SiO2 (amorphous, dried, strained and exposed Si, free OH: 1.4/nm²), W atom (in F5W; bonded to 5 F, and to O of the surface) of reacted WF6 (split into F5W (on O) and F (on Si)), areal coverage of 0.69 per square nanometer by r2SCAN+rVV10 (remark: one small patch, and a learned potential made the glass; the surface is metastable, as it has a lower form; other products may be lower) -> shortest W-F bond distance 1.84 angstrom, maximum W–F bond length 1.88 angstrom, interatomic distance of the W-O bond (adsorbate to substrate) 1.83 angstrom, height along the surface normal, measured from the adsorbate-free slab's topmost heavy atom 0.3 angstrom
hydroxyl-covered monoclinic HfO2(-111) with OH densities of 2.3 nm⁻² (terminal) and 2.3 nm⁻² (bridging), W atom (in F5W; bonded to 5 F, and to 2 O of the surface) of the adsorbed product of the step O-H* + WF6 → O-WF5* + HF, areal coverage of 0.76 per square nanometer by r2SCAN+rVV10 (remark: the product may have lower forms) -> shortest W-F bond distance 1.84 angstrom, maximum W–F bond length 2.15 angstrom, shortest W(adsorbate)–O(surface) bond length 1.70 angstrom, maximum bond length r_max(W–O_surf) 1.98 angstrom, height along the surface normal, measured from the adsorbate-free slab's topmost heavy atom 0.9 angstrom
a-Si3N4 with 4.3 NH2/nm² and 4.3 NH/nm², W atom (bonded to 6 F, and to 2 N of the surface) of intact adsorbed WF6, areal coverage of 0.86 per square nanometer by r2SCAN+rVV10 (remark: one small patch, and a learned potential made the glass; the surface is metastable, as it has a lower form; partly dissociated, with a bond stretched by over 18%) -> shortest W-F bond distance 1.86 angstrom, maximum W–F bond length 2.27 angstrom, shortest W(adsorbate)–N(surface) bond length 2.18 angstrom, maximum bond length r_max(W–N_surf) 2.31 angstrom, height along the surface normal, measured from the adsorbate-free slab's topmost heavy atom 0.7 angstrom
Ru(0001) (clean surface), W atom (in F5W; bonded to 5 F, and to Ru of the surface) of the adsorbed product of the step WF6 → WF5* + F*, areal coverage of 0.99 per square nanometer by r2SCAN+rVV10 (remark: the product may have lower forms) -> shortest W-F bond distance 1.85 angstrom, maximum W–F bond length 2.04 angstrom, interatomic distance of the W-Ru bond (adsorbate to substrate) 2.30 angstrom, height along the surface normal, measured from the adsorbate-free slab's topmost heavy atom 2.2 angstrom
non-crystalline Al2O3 carrying 7.2 fluorine atoms per nm² of surface, W atom (bonded to 6 F, and to O of the surface) of intact adsorbed WF6, areal coverage of 0.90 per square nanometer by r2SCAN+rVV10 (remark: one small patch, and a learned potential made the glass; the surface is metastable, as it has a lower form; a bond of the surface opens) -> shortest W-F bond distance 1.82 angstrom, maximum W–F bond length 2.12 angstrom, interatomic distance of the W-O bond (adsorbate to substrate) 1.79 angstrom, height along the surface normal, measured from the adsorbate-free slab's topmost heavy atom -0.2 angstrom